DFT results

Within DFT-r2SCAN, kesterite Cu2ZnGeS4 is found to have a computed largest energy gap near the Fermi level of 1.017 eV and a computed ε(lowest unoccupied) − ε(highest occupied) of 1.017 eV. In the lab, Cu2ZnGeS4 (I-4) shows an optical gap of 1.85 eV (kesterite, powder, 298 K, direct-transition Tauc plot, synthesized with 5% sulfur excess, diffuse reflectance).
Within DFT-PBEsol, the (010) surface of V5Mn6Si in Cmmm (18.0 Å film) (remark: doubtful) is found to have a surface energy per unit area of 3.5 J m⁻².
The point defect O_{F} in SrMoF6 in Fm-3m, #225 (site fraction 1/24) was studied in DFT-PBEsol, where its DOS within ~0.4 eV of E_F equals 0.417 states/eV per atom, its spin polarization near E_F equals 99.95 %, its net μ_spin per cell equals 7 Bohr magnetons and its maximum site-projected spin moment equals 1.234 Bohr magnetons.
Within DFT-PBEsol, the point defect Na_{Si} in beta-cristobalite SiO2 in I-42d, #122 (site fraction 1/16) is found to have a net μ_spin per cell of 3 Bohr magnetons and a maximum site-projected spin moment of 0.465 Bohr magnetons.
Within DFT-PBEsol, the neutral point defect Vac_{Sn} (site 3 of 3) in La2Ag3CuSn4 in P-4m2, #115 (30-atom supercell) is found to have a DOS within ~0.4 eV of E_F of 0.455 states/eV per atom.
LaScNi2Ga2 in P-3m1, #164 was studied in DFT-PBEsol, where its compression modulus equals 95 GPa.
Zr2Co12Si7 in P-6, #174 was studied in DFT-HSE06, where its computed ε(lowest unoccupied) − ε(highest occupied) equals 0.000 eV.
Within DFT-PBEsol, the (001) surface of CrAsTe in P213, #198 (9.4 Å thick film) is found to have an ionisation energy of 4.8 eV.
Within EAM (force field), Co2Ni in I41/amd is found to have an atomic volume of 11 Å^3/atom.
Within DFT-r2SCAN, the point defect Sn_{Bi} in Bi2Se3 in R-3c, #167 (site fraction 1/12) is found to have a lattice parameter along the a axis of 7.386 Å, a lattice constant c of 19.79 Å, a ⟨d_NN⟩ (dopant site, 6-fold coordination) of 2.856 Å and a relative variation of the volume per atom of -0.970 %.
The point defect Nb_{W} in Sc2WRh9 in P4/mmm, #123 (site fraction 1/4) was studied in DFT-r2SCAN, where its DOS within ~0.4 eV of E_F equals 0.821 states/eV per atom.
MgCu2Zn3O6 in P31m, #157 was studied in r2SCAN+D3(BJ), where its formation enthalpy equals -1.4 eV/atom.
Within PET-MAD-S 1.6 (machine-learned potential), Li4NbSnF12 in C2/m, #12 is found to have a G_H of 43.91 GPa, a VRH Young's modulus of 107.0 GPa, a largest normal-mode wavenumber at the simulation cell's Brillouin-zone center of 577.7 1/cm, a Li2SnF6–Li2NbF6 mixing energy (P-31m endmembers as reference) of -9.110 meV atom⁻¹, a ν_VRH of 0.219 and a polycrystalline longitudinal sound velocity of 5.483 km s⁻¹.
Within DFT-r2SCAN, the (010) surface of Hf2WTiO8 in Immm (10.0 Å film) is found to have a work function of 5.2 eV.
Zn3NiO4 in Cmmm was studied in DFT-r2SCAN (remark: not the ground state), where its formation enthalpy equals -1.4 eV/atom.
The (110) surface of Pt2Pd4In in C2/m, #12 (10.7 Å thick film) was studied in mBEEF, where its work function equals 4.9 eV.